First-principles data

Within r²SCAN+U, a chemically disordered alloy of Zn(Cr0.75Fe0.25)2O4 (space group #227) is found to have a formation energy per atom of -2.12 eV atom⁻¹.